Calculated properties

[HSE06] Sc2Te2S2O13 (P-1): calculated lowest direct bandgap = 5.20 eV, calculated SOC-corrected band gap = 5.13 eV, calculated minimum direct band gap with spin-orbit coupling = 5.15 eV
[HSE06] NZP-type CaZr₄P₆O₂₄: calculated lowest direct bandgap = 6.22 eV, calculated SOC-corrected band gap = 6.20 eV